Simulation summary

m-HfO2, nitrogen–niobium defect pair (N_O–Nb_Hf), charge +1, spin 1/2, on the O site with 3 Hf at a mean 2.08 Å, about C1 symmetry, nucleus: Nb with 6 O at 1.92 to 2.20 Å and 1 N at 2.01 Å, part of the defect, 2.01 Å from the atom with the most spin; HSE06 hybrid DFT (remark: not checked against measurements; this charge is never the stable one; the sign means little, as η is near 1); quadrupole coupling eQVzz/h of ⁹³Nb: 52.7 MHz; field-gradient asymmetry η: 0.90